Formula  Case  Theory  Remark  Log10 of the uptake rate on W(110) over that on SiO2 (150 °C)  Log10 of the uptake rate on W(110) over that on SiO2 (250 °C)  Log10 of the uptake rate on W(110) over that on SiO2 (350 °C)
pristine W(110) compared to a-SiO₂ with a surface OH density of 4.1 per nm²  initial uptake of HfCl4 after the inhibitor diethyl disulfide (100 Pa; a layer with a one-molecule gap in each cell wherever it stays), precursor pressure of 10 Pa  transition-state theory on rev-vdW-DF2//r2SCAN+rVV10 (no better than guessing on published processes)  this method missed its lab check on sticking probabilities; first steps on ideal surfaces, not a film's selectivity; one patch of a glass that a learned potential made; the slab has a lower form; this approach missed its lab check on selectivity; uptake on W(110) is rough  -0.6  -0.9  -0.9